YOsSi (Pnma) | r²SCAN | mass per unit volume: 9.51 g/cm3 | crystal binding energy relative to isolated atoms: 6.37 eV/atom | electronic density of states at the Fermi level N(EF): 0.828 per eV per atom
Li₂SiSe₃ (Cmc2₁) | GGA-PBE | mass per unit volume: 3.28 g/cm3 | energy relative to the most stable decomposition products: -16 meV atom⁻¹ | crystal binding energy relative to isolated atoms: 3.49 eV/atom